[r2SCAN + SOC] BaZnZr2N4 in Cmcm (remark: The undoped crystal's own electrons and holes change the coefficient by 10 μV/K or more up to 10¹⁹ per cm³ at 900 K, and the second set's often at heavier doping and lower temperature too. Those values hang on the gap, and on giving electrons and holes the same relaxation time. r2SCAN usually makes a gap too narrow. HSE06 gives these bands a gap of 1.49 eV): undoped Seebeck coefficient at 600 K in the density-of-states scattering model = -756 uV/K, undoped Seebeck coefficient at 900 K in the density-of-states scattering model = -520 uV/K
[HSE06 + SOC] Tl2PbZrS4 in C2/c: undoped Seebeck coefficient at 600 K in the density-of-states scattering model = -166 uV/K, undoped Seebeck coefficient at 900 K in the density-of-states scattering model = -128 uV/K
[HSE06 + SOC] orthorhombic BaSn in Cmcm, orthorhombic: undoped Seebeck coefficient at 300 K in the density-of-states scattering model = 16 uV/K, undoped Seebeck coefficient at 600 K in the density-of-states scattering model = 37 uV/K, undoped Seebeck coefficient at 900 K in the density-of-states scattering model = 43 uV/K
[r2SCAN + SOC] orthorhombic ordered Hg0.5Zn0.5Te in Pmn21, orthorhombic (remark: The undoped crystal's own electrons and holes change the coefficient by 10 μV/K or more up to 10¹⁸ per cm³ at 600 K and up to 10¹⁹ at 900 K, and the second set's often at heavier doping and lower temperature too. Those values, of which some even have their sign reversed, hang on the gap, and on giving electrons and holes the same relaxation time. r2SCAN usually makes a gap too narrow. HSE06 gives these bands a gap of 0.72 eV): undoped Seebeck coefficient at 300 K in the density-of-states scattering model = -553 uV/K, undoped Seebeck coefficient at 600 K in the density-of-states scattering model = -276 uV/K, undoped Seebeck coefficient at 900 K in the density-of-states scattering model = -184 uV/K
[r2SCAN + SOC] orthorhombic SrCaZnSbP in Cmc21, orthorhombic (remark: The undoped crystal's own electrons and holes change the coefficient by 10 μV/K or more up to 10¹⁸ per cm³ at 600 K and up to 10¹⁹ at 900 K, and the second set's often at heavier doping and lower temperature too. Those values hang on the gap, and on giving electrons and holes the same relaxation time. r2SCAN usually makes a gap too narrow. HSE06 gives these bands a gap of 0.61 eV): undoped Seebeck coefficient at 300 K in the density-of-states scattering model = 541 uV/K, undoped Seebeck coefficient at 600 K in the density-of-states scattering model = 291 uV/K, undoped Seebeck coefficient at 900 K in the density-of-states scattering model = 201 uV/K
[r2SCAN + SOC] hexagonal ZnWN2 in P63/mmc, hexagonal (remark: The undoped crystal's own electrons and holes change the coefficient by 10 μV/K or more up to 10¹⁸ per cm³ at 600 K and up to 10¹⁹ at 900 K, and the second set's often at heavier doping and lower temperature too. Those values, of which some even have their sign reversed, hang on the gap, and on giving electrons and holes the same relaxation time. r2SCAN usually makes a gap too narrow. HSE06 gives these bands a gap of 0.95 eV): undoped Seebeck coefficient at 300 K in the density-of-states scattering model = 411 uV/K, undoped Seebeck coefficient at 600 K in the density-of-states scattering model = 231 uV/K, undoped Seebeck coefficient at 900 K in the density-of-states scattering model = 173 uV/K
[HSE06 + SOC] tetragonal ordered CdSe0.5S0.5 in P-4m2, tetragonal: undoped Seebeck coefficient at 900 K in the density-of-states scattering model = -934 uV/K
[r2SCAN + SOC] Hg2Ge2As3P in C2 (remark: The undoped crystal's own electrons and holes change the coefficient by 10 μV/K or more up to 10¹⁹ per cm³ at 300 K, up to 10¹⁹ at 600 K and up to 10²⁰ at 900 K, and the second set's often at heavier doping and lower temperature too. Those values, of which some even have their sign reversed, hang on the gap, and on giving electrons and holes the same relaxation time. r2SCAN usually makes a gap too narrow. HSE06 gives these bands a gap of 0.04 eV): undoped Seebeck coefficient at 300 K in the density-of-states scattering model = -143 uV/K, undoped Seebeck coefficient at 600 K in the density-of-states scattering model = -99 uV/K, undoped Seebeck coefficient at 900 K in the density-of-states scattering model = -72 uV/K
[HSE06 + SOC] tetragonal Ag2CdGeO4 in I-4, tetragonal: undoped Seebeck coefficient at 600 K in the density-of-states scattering model = -718 uV/K, undoped Seebeck coefficient at 900 K in the density-of-states scattering model = -494 uV/K
[HSE06 + SOC] TeS2 in C2: undoped Seebeck coefficient at 900 K in the density-of-states scattering model = 269 uV/K
[HSE06 + SOC] tetragonal MgHgSn2P4 in I-4, tetragonal: undoped Seebeck coefficient at 900 K in the density-of-states scattering model = -722 uV/K
[HSE06 + SOC] orthorhombic CaLaCuSe2S in Cmcm, orthorhombic: undoped Seebeck coefficient at 900 K in the density-of-states scattering model = -862 uV/K
[r2SCAN + SOC] orthorhombic DyAsS in Pnma, orthorhombic (remark: The undoped crystal's own electrons and holes change the coefficient by 10 μV/K or more up to 10¹⁹ per cm³ at 300 K, up to 10¹⁹ at 600 K and up to 10²⁰ at 900 K, and the second set's often at heavier doping and lower temperature too. Those values, of which some even have their sign reversed, hang on the gap, and on giving electrons and holes the same relaxation time. r2SCAN usually makes a gap too narrow. In the DFT code and without spin-orbit coupling, HSE06 gives these bands a gap of 0.03 eV): undoped Seebeck coefficient at 300 K in the density-of-states scattering model = 127 uV/K, undoped Seebeck coefficient at 600 K in the density-of-states scattering model = 92 uV/K, undoped Seebeck coefficient at 900 K in the density-of-states scattering model = 60 uV/K
[r2SCAN + SOC] monoclinic CuGaTeS in Cc, monoclinic (remark: The undoped crystal's own electrons and holes change the coefficient by 10 μV/K or more up to 10¹⁸ per cm³ at 900 K, and the second set's often at heavier doping and lower temperature too. Those values hang on the gap, and on giving electrons and holes the same relaxation time. r2SCAN usually makes a gap too narrow. HSE06 gives these bands a gap of 1.55 eV): undoped Seebeck coefficient at 600 K in the density-of-states scattering model = -745 uV/K, undoped Seebeck coefficient at 900 K in the density-of-states scattering model = -494 uV/K
[r2SCAN + SOC] monoclinic AgAsSe3F6 in C2/m, monoclinic: undoped Seebeck coefficient at 900 K in the density-of-states scattering model = -486 uV/K
[r2SCAN + SOC] chalcopyrite CuGaTe2 in I-42d (remark: The undoped crystal's own electrons and holes change the coefficient by 10 μV/K or more up to 10¹⁹ per cm³ at 900 K, and the second set's often at heavier doping and lower temperature too. Those values hang on the gap, and on giving electrons and holes the same relaxation time. r2SCAN usually makes a gap too narrow. HSE06 gives these bands a gap of 1.18 eV): undoped Seebeck coefficient at 600 K in the density-of-states scattering model = -484 uV/K, undoped Seebeck coefficient at 900 K in the density-of-states scattering model = -286 uV/K